Calculations on rutile (TiO2) (+1.8% shear strain between [110] and [001]) with AM05 (remark: doubtful) yield an average electron effective mass of 0.82 m₀. Experiment gives unstrained TiO2 (anatase, I41/amd) an electron mass of 1 m_e (single crystal).
With GGA-PBEsol, we obtain for Sc3InN4 [R-3m] (-1.5% uniaxial strain along [0001]) an average electron effective mass of 0.42 m₀.
With GGA-PBE, we obtain for K2Ag2SeTe [P4mm] an average electron effective mass of 0.14 m₀.
With r²SCAN, we obtain for ordered SrZr0.5Hf0.5O3 [Fm-3m] an average electron effective mass of 0.50 m₀.
With LDA, we obtain for ordered In0.6Al0.4P [R3m] (+1.2% biaxial strain in the (0001) plane) an average electron effective mass of 0.09 m₀.
With rev-vdW-DF2, we obtain for Na4H3F [Pm-3m] (+1% uniaxial strain along [110]) an average electron effective mass of 0.42 m₀.
Calculations on ordered Sr0.5Ca0.5ZrO3 [Cmmm] (on the lattice of BaCaZr2O6) with r2SCAN+rVV10 yield an average electron effective mass of 0.56 m₀.
With GGA-PBE, we obtain for InGa2P3 [P63mc] an average electron effective mass of 0.08 m₀.
With GGA-PBE, we obtain for AlN (+0.5% uniaxial strain along [0001]) an average electron effective mass of 0.30 m₀.
With GGA-PBEsol, we obtain for ordered Hf0.25Ti0.75O2 [Cmmm] (+1.5% biaxial strain in the (010) plane) (remark: doubtful) an average electron effective mass of 1.03 m₀.
Calculations on ZnAl2S4 [Fd-3m] with LDA yield an average electron effective mass of 0.42 m₀.
Calculations on rutile GeO2 [P42/mnm] (at 6 GPa) with r²SCAN yield an average electron effective mass of 0.27 m₀.